Computed values

According to DFT (r2SCAN), an O atom (of a hydroxyl; neighbours Zn at 1.97 Å (which has 4 O), In at 2.22 Å (5 O), In at 2.46 Å (3 O); H at 0.975 Å; 0.97 Å from the defect) at interstitial H (charge -1; as a hydroxyl; nearest metals Zn at 2.5 Å, In at 2.5 Å, In at 2.6 Å, Zn at 2.6 Å and In at 3.6 Å) in a-InGaZnO4 at a low density of 5.24 g/cm³ (remark: not checked against measurements; a learned potential made the glass; metals trap two of the electrons, and in HSE06 such forms are almost never as stable as charge +1; includes a lasting rearrangement of the glass; without the cell's charged background, about 0.2 eV higher per unit of positive charge; with the core hole its sign may differ) has an O 1s binding energy shift in the initial-state approximation, relative to the O mean in the pristine film of 0.66 eV and a change in the atom's initial-state O 1s binding energy on introducing the defect of 0.98 eV.